First-principles data

r²SCAN gives a Ga atom (neighbours O at 1.74, 1.76 and 1.79 Å; nearest metal Zn at 3.02 Å; 2.45 Å from the defect) at an O vacancy (charge +2; the missing O was bonded to 1 Ga and 2 Zn; nearest metals Zn at 2.4 Å, Ga at 2.4 Å, Zn at 3.0 Å, Zn at 3.2 Å and Zn at 3.5 Å) in amorphous gallium zinc oxide with an atomic Ga:Zn ratio of 1:2 (remark: not checked against measurements; a learned potential made the glass; without the cell's charged background, about 0.2 eV higher per unit of positive charge; with the core hole its sign may differ) an initial-state Ga 1s core-level binding energy shift relative to the Ga average in the defect-free film of 0.73 eV and a defect-induced initial-state shift in the Ga 1s binding energy of the same atom of 1.50 eV.